Simulation summary

PBEsol run on β-silicon carbide, Mo at the Si position (Mo_Si), net charge +2 e (remark: from a small supercell, whose images affect the defect strongly) finished: shortest Mo–C distance around Mo (×4) = 1.95 angstrom, force constant k of the Mo–C stretch (4 nearest C atoms) = 16.5 eV/Å²